DFT results

Ru(0001) slab with an ordered (2×2) overlayer of O adatoms in threefold hcp positions (¼ monolayer), surface Ru atom (bonded to O and 9 Ru, and to Zn of the adsorbate; 1.1 Å below the adsorbate-free surface's top heavy atom; one of 2 alike) beside reacted ZnEt2 (split into C2H5Zn (on Ru) and C2H5 (on Ru)), coverage 0.57 × 10¹⁴ cm⁻²
functional: PBEsol ΔSCF on r2SCAN+rVV10 geometries
remark: its lab check passed, but had no case like this; other products may be lower
Ru 3d5/2 binding energy (referenced to the Fermi level, calibrated to one measured line): 280.00 eV
Ru 3d5/2 BE shift from the substrate signal: 0.01 eV

bare RuAl(110), Ru atom (bonded to 4 C, and to 2 Ru and 2 Al of the surface) of intact adsorbed (benzene)(1,3-cyclohexadiene)ruthenium, coverage 1.00 per nm²
functional: PBEsol ΔSCF on r2SCAN+rVV10 geometries
remark: its lab check passed, but had no case like this; partly dissociated, with a bond stretched by over 18%; its calibration, in a metal, may not carry over; at best metastable, as a reacted form is lower; less sure for a transition metal in a compound
Ru 3d5/2 binding energy (referenced to the Fermi level, calibrated to one measured line): 279.43 eV